Computed values

- BaMn4SiSb2 (space group P4/mmm): r2SCAN meta-GGA ΔE_f -0.50 eV per atom
- GaSi2Te (space group P-3m1): GGA-PBE ΔE_f -0.15 eV per atom